ordered Ga0.25Al0.75P (space group No. 215), potassium substitutional on gallium, ordered alloy by HSE => emission bandwidth at 300 K for electron capture by a center of charge -1 0.26 eV
Dy2O3 (space group No. 206), palladium at an interstitial site by DD-RSH-CAM (remark: a lower state may be missing; this method missed its lab check on levels) => emission bandwidth at 300 K for electron capture by a center of charge +2 0.75 eV